Calculated properties

At the DFT-HSE06 level, Ru6NiAl7 (R-3) shows a DOS within ~0.4 eV of E$_F$ of 0.391 states/eV per atom.
According to AM05, a neutral Si interstitial in Ba5Ga5Si (P-6m2) (33-atom cell) has a DOS within ~0.4 eV of E$_F$ of 0.443 states/eV per atom.
According to DFT-HSE06, a tin dopant on a silicon site in monoclinic Pt$_3$Si (1-in-8 replacement) has a DOS within ~0.4 eV of E$_F$ of 0.208 states/eV per atom.
According to DFT-HSE06, substitutional gallium in hexagonal close-packed Ti (dopant: Ga, 2.08%) has a DOS within ~0.4 eV of E$_F$ of 0.673 states/eV per atom.
According to HSEsol, a silicon dopant on a carbon site (site 3 of 3) in Y$_4$C$_5$ (#55) (1-in-20 replacement) has a DOS within ~0.4 eV of E$_F$ of 0.235 states/eV per atom.
At the DFT-PBEsol level, Mn substituting for Co in PdCoGe (P-62m) (1 in 9) (remark: not the ground state) shows a DOS within ~0.4 eV of E$_F$ of 0.934 states/eV per atom, a near-E$_F$ spin polarization of -47.52 %, a total spin moment per cell of 10.37 μ_B and a maximum spin magnetic moment on a single atom of 3.751 μ_B.
At the DFT-PBEsol level, a neutral Co vacancy (site 1 of 2) in Hf4IrCo3 (R-3m) (32-atom cell) shows a DOS within ~0.4 eV of E$_F$ of 0.896 states/eV per atom, a near-E$_F$ spin polarization of -2.52 %, a total spin moment per cell of 7.488 μ_B and a maximum spin magnetic moment on a single atom of 0.978 μ_B.
According to DFT-HSE06, Nb$_6$WIr (#38) has a DOS within ~0.4 eV of E$_F$ of 0.573 states/eV per atom.
According to r2SCAN+SOC, B2 RhAl (Pm-3m) has a DOS within ~0.4 eV of E$_F$ of 0.319 states/eV per atom.
At the r2SCAN+rVV10 level, a niobium dopant on a molybdenum site in Ta$_3$W$_2$Mo (#156) (1-in-6 replacement) shows a DOS within ~0.4 eV of E$_F$ of 0.744 states/eV per atom.
According to r2SCAN+D3(BJ)-ATM, an aluminum dopant on a silicon site (site 2 of 2) in CaSi$_3$ (#139) (1-in-48 replacement) has a DOS within ~0.4 eV of E$_F$ of 0.321 states/eV per atom.
At the DFT-r2SCAN level, a niobium dopant on a hafnium site (site 1 of 3) in HfTaC$_2$ (#156) (1-in-9 replacement) shows a DOS within ~0.4 eV of E$_F$ of 0.247 states/eV per atom.
According to DFT-r2SCAN, Mg$_3$Ir$_2$CuIn$_3$ (#189) has a DOS within ~0.4 eV of E$_F$ of 0.386 states/eV per atom.
According to DFT-r2SCAN, SmN (#225) (remark: doubtful: the cells may be in different spin or electronic states, so their differences needn't come from the stated change) has a DOS within ~0.4 eV of E$_F$ of 1.694 states/eV per atom.
At the r2SCAN+SOC level, N substituting for C (next to 6 Nb) in TaNb2MoC2 (P3m1) (1 in 8) shows a DOS within ~0.4 eV of E$_F$ of 0.374 states/eV per atom.
According to SCAN+rVV10, a neutral Zr vacancy (site 4 of 4) in Zr4VC2N3 (Imm2) (30-atom cell) has a DOS within ~0.4 eV of E$_F$ of 0.308 states/eV per atom.
At the DFT-PBEsol level, a neutral copper-on-lanthanum antisite in LaCu$_2$GeSi (#107) (25-atom simulation cell) shows a DOS within ~0.4 eV of E$_F$ of 0.332 states/eV per atom.
At the DFT-r2SCAN level, a cadmium dopant on a palladium site in CdI2-type PdTe$_2$ (dopant: Cd, 11.1%) shows a DOS within ~0.4 eV of E$_F$ of 0.498 states/eV per atom.
According to DFT-HSE06, V$_{15}$Al (#221) has a DOS within ~0.4 eV of E$_F$ of 1.044 states/eV per atom.
At the DFT-r2SCAN level, a cobalt dopant on a nickel site in Y$_2$NiN$_2$ (#139) (1-in-5 replacement) shows a DOS within ~0.4 eV of E$_F$ of 0.239 states/eV per atom, a near-E$_F$ spin polarization of -24.95 %, a total spin moment per cell of 1.393 μ_B and a maximum spin magnetic moment on a single atom of 1.659 μ_B.
At the r2SCAN+SOC level, a gold dopant on a palladium site in Hf$_2$PdSb$_3$ (#115) (1-in-4 replacement) shows a DOS within ~0.4 eV of E$_F$ of 0.467 states/eV per atom.
According to r2SCAN+SOC, a zirconium dopant on a hafnium site (site 2 of 4) in ordered Hf$_{0.875}$Ti$_{0.125}$C (#166) (1-in-21 replacement) has a DOS within ~0.4 eV of E$_F$ of 0.127 states/eV per atom.
At the DFT-r2SCAN level, a neutral missing hafnium atom (16-fold site) in Hf$_3$Pd$_2$Al$_7$ (#12) (36-atom simulation cell) shows a DOS within ~0.4 eV of E$_F$ of 0.298 states/eV per atom.
According to SG4, ZrPtZn (#189) has a DOS within ~0.4 eV of E$_F$ of 0.642 states/eV per atom.